Simulation summary

When the neutral Si vacancy (site 5 of 6) in GeSi5 (space group R3, no. 146) (48-atom simulation cell) is calculated with HSE (remark: doubtful), the net spin moment of the cell is 0.249 μB and the largest spin moment on one atom is 0.023 μB. When substitutional Pb on the Tl site in CsHgTlCl6 (space group P312, no. 149) (substitution level 1/6) is calculated with r²SCAN, the net spin moment of the cell is 1 μB and the largest spin moment on one atom is 0.212 μB. We ran r²SCAN on neutral interstitial N in La3Si2N3O4 (space group I-4m2, no. 119) (60-atom simulation cell) and found that its net spin moment of the cell is 1 μB and its largest spin moment on one atom is 0.217 μB. When substitutional Nb on the Si site in alpha-cristobalite silicon(IV) oxide (25% Nb doping) is calculated with PBEsol+SOC, the net spin moment of the cell is 0.999 μB, the largest spin moment on one atom is 0.632 μB and the largest orbital moment on one atom, in size is 0.000 μB. We ran HLE17 on substitutional Se on the Nb site in fergusonite yttrium orthoniobate (substitution level 1/4) and found that its net spin moment of the cell is 0.998 μB and its largest spin moment on one atom is 0.277 μB. We ran r²SCAN+D3(BJ) on the neutral Hf vacancy in Hf2PtS6 (space group P-3m1, no. 164) (36-atom simulation cell) (remark: doubtful: the moment doesn't fit the electron count, so bands are partly filled on this k-mesh) and found that its net spin moment of the cell is 2.938 μB and its largest spin moment on one atom is 0.453 μB. We ran r²SCAN+rVV10 on neutral interstitial O in SrRuIrO6 (space group P312, no. 149) (27-atom simulation cell) (remark: doubtful) and found that its net spin moment of the cell is 3 μB and its largest spin moment on one atom is 1.474 μB. We ran PBEsol+D3(BJ) on a neutral C-on-S antisite defect in LiCNS (space group Pnma, no. 62) (32-atom simulation cell) and found that its net spin moment of the cell is 2.002 μB and its largest spin moment on one atom is 0.621 μB. We ran PBEsol+U on substitutional Fe on the Ta site in thoreaulite (Ta2SnO6) (substitution level 1/8) (remark: doubtful: the moment doesn't fit the electron count, so bands are partly filled on this k-mesh) and found that its net spin moment of the cell is 3.344 μB and its largest spin moment on one atom is 3.396 μB. When substitutional Ni on the Ga site in wurtzite gallium monoarsenide (substitution level 1/18) is calculated with OFR2 (remark: doubtful: the moment doesn't fit the electron count, so bands are partly filled on this k-mesh), the net spin moment of the cell is 1.499 μB and the largest spin moment on one atom is 0.787 μB. When the neutral Li vacancy (next to 3 Sb) in ordered Li3As0.5Sb0.5 (space group P-6m2, no. 187) (24-atom simulation cell) is calculated with r²SCAN (remark: doubtful), the net spin moment of the cell is 0.110 μB and the largest spin moment on one atom is 0.014 μB. When Sb substituting for Cd (site 2 of 2) in Cd2HgZn3Se6 (space group P3m1) (25% Sb) is calculated with r²SCAN+D3(BJ) (remark: doubtful), the net spin moment of the cell is 0.494 μB and the largest spin moment on one atom is 0.099 μB.